Within DFT-HSE06, monoclinic Ti$_{3}$WAl$_{4}$ (No. 12) is found to have a mean density of states in a window of roughly ±0.2 eV centred on E$_{F}$ of 0.513 states/eV per atom. Within DFT-r2SCAN, hexagonal SrIr$_{3}$Ga$_{2}$ (No. 191) (remark: doubtful) is found to have a mean density of states in a window of roughly ±0.2 eV centred on E$_{F}$ of 0.467 states/eV per atom. tetragonal NbWAl (No. 107) (with the lattice vectors of VWAl) was studied in SOGGA, where its mean density of states in a window of roughly ±0.2 eV centred on E$_{F}$ equals 0.545 states/eV per atom, its ⟨v$_{F}$⟩ equals 4.103 10⁵ m/s, its polarization-averaged intraband plasma energy equals 4.278 eV, its bare in-plane plasma frequency ω$_{p}$,ab equals 4.116 eV, its free-carrier plasma energy in the c direction equals 4.583 eV and its product of resistivity and electron mean free path, averaged over directions equals 12.85 10⁻¹⁶ Ω m². tetragonal Ge$_{2}$SiC (No. 115) (at p = 6 GPa) was studied in DFT-r2SCAN, where its mean density of states in a window of roughly ±0.2 eV centred on E$_{F}$ equals 0.040 states/eV per atom. PdAu3 (Pmm2) was studied in DFT-r2SCAN (remark: doubtful), where its mean density of states in a window of roughly ±0.2 eV centred on E$_{F}$ equals 0.351 states/eV per atom and its ⟨v$_{F}$⟩ equals 8.298 10⁵ m/s. hexagonal Sc$_{4}$SnN$_{2}$Se (No. 187) (with the lattice vectors of Sc$_{4}$SnC$_{2}$Se) was studied in DFT (LDA), where its mean density of states in a window of roughly ±0.2 eV centred on E$_{F}$ equals 0.379 states/eV per atom. monoclinic TaWZr$_{2}$C$_{4}$ (No. 10) was studied in DFT (LDA), where its mean density of states in a window of roughly ±0.2 eV centred on E$_{F}$ equals 0.302 states/eV per atom. Within PBEsol+SOC, rhombohedral LaFeO$_{3}$ (+2.4% biaxial strain in (0001), no Poisson relaxation) is found to have a mean density of states in a window of roughly ±0.2 eV centred on E$_{F}$ of 0.536 states/eV per atom, a max. atomic spin moment m$_{s}$ of 3.388 μB and a largest single-atom μ$_{orb}$ (magnitude) of 0.057 μB. Measurements on unstrained LaFeO3 (Pnma) find an ordered moment of 4.6 μB (for Fe).